Calculated properties

DFT-PBEsol gives CuYBaS2Te [Cmcm, orthorhombic] a CBM effective mass of 0.69 mₑ.
PET-OMAD-S (machine-learned potential) gives AgLi2LaBi2 [P-3m1] a formation energy per atom of -0.59 eV/atom.
DFT-r2SCAN predicts that CuRuTi [Cmcm, orthorhombic] has a density of states within about 0.2 eV of the Fermi energy of 0.567 states/eV per atom.
optB88-vdW predicts that Sn2NbS3Se3 [R3, rhombohedral] has a density of states within about 0.2 eV of the Fermi energy of 0.239 states/eV per atom.
vdW-DF3-opt1 predicts that Sc2RuCu [Fm-3m] has a density of states within about 0.2 eV of the Fermi energy of 0.543 states/eV per atom, a mean Fermi velocity ⟨vF⟩ of 5.489 10⁵ m/s, a Voigt–Reuss–Hill shear modulus of 49.24 GPa, a polycrystalline Young's modulus (Hill) of 131.1 GPa, an elastic stiffness c11 of 178.7 GPa and an elastic stiffness c12 of 105.3 GPa.
DFT-HSE06 predicts that Zn2Si2PSb2As [C2, monoclinic] (+4.5% equibiaxial strain in (001), other strain components zero) has a computed bandgap of 0.74 eV.
LAK gives Ni2RuInC [P4/mmm, tetragonal] a density of states within about 0.2 eV of the Fermi energy of 0.448 states/eV per atom.
PET-OMat-S (machine-learned potential) predicts that Sn2CdZnCu4S8 [C2, monoclinic] (biaxial ε∥ = +1%, (001) plane) has a strain energy per atom of 1.429 meV/atom and a direction-averaged in-plane stress σip (positive for tension) of 1.107 GPa.
HSE12 predicts that RhPt6Ag3 [P3m1] (remark: doubtful) has a volume of 15.6 Å³/atom.
DFT-r2SCAN predicts that SnCd3Se4 [I4/mmm] (-2% biaxial strain in the (001) plane) has a density of states within about 0.2 eV of the Fermi energy of 0.141 states/eV per atom, a strain energy per atom of 8.632 meV/atom and a direction-averaged in-plane stress σip (positive for tension) of -2.805 GPa.
rSCAN predicts that NiTa2O6 [P42/mnm] has a net magnetic moment μ of 0.23 μ_B/atom.
MEAM (force field) gives Fe5CoNi2 [I4/mmm] an elastic stiffness c44 of 82.71 GPa and a polycrystalline Poisson's ratio ν (Hill average) of 0.410.